At the HSE06 hybrid DFT level, Hf₄MnCu [P4/mmm, #123] (remark: doubtful: it includes the strain energy of another functional's geometry) shows a ΔE_f of 0.18 eV atom⁻¹.

At the r2SCAN meta-GGA level, Lu₂Pt₃PdGa₂ [P3m1, #156] shows a ΔE_f of -1.10 eV atom⁻¹.

At the DFT (PBEsol) level, TiVCu [Cmmm] shows a V/N of 13.5 A^3/atom.

At the HSE06 hybrid DFT level, ordered Hf₁.₅Zr₀.₅SiTe [P3m1, #156] shows a calculated electronic band gap of 0.00 eV.